Calculated properties

Task: estimate the rev-vdW-DF2 result for Mo(CH3C(CH2)(CH3)N) adsorbed on Mo(321) (remark: this method missed its lab check).
Answer: formation energy referenced to solid Mo and gas-phase CH4, NH3 and H2 1.55 eV

Q: What does HSE06 hybrid DFT give for a self-trapped hole center in the peroxide configuration (q = +2) in amorphous In-Ga-Zn oxide (10:1:1 cation ratio) (on atoms within a few Å of an O site at the top of the valence band, originally bonded to Ga at 1.90 Å, Zn at 2.07 Å, In at 2.20 Å, In at 2.27 Å, Fermi level at the conduction band minimum, against the perfect film) (remark: a learned potential made the glass; not checked against measurements, and a related check on crystals missed; one site in one model)?
A: The formation energy in charge state +2 is 1.86 eV.

Q: What does HISS give for V_O near the a-SiO2/a-InGaZnO4 interface (with the Fermi level at the a-InGaZnO4 VBM and O2 molecules as reference state, 4.3 Å into a-SiO2 from interface 2, 2 silicon neighbors) (remark: one site in one model; not checked against measurements)?
A: The defect formation energy in charge state 0 is 5.74 eV.

Task: estimate the optB88-vdW//rev-vdW-DF2 result for CH3CH2C* on Si-terminated Mo3Si(110) (remark: the same calculation in rev-vdW-DF2 missed its lab check).
Answer: formation energy ΔE_f with respect to gaseous CH4 and H2 2.31 eV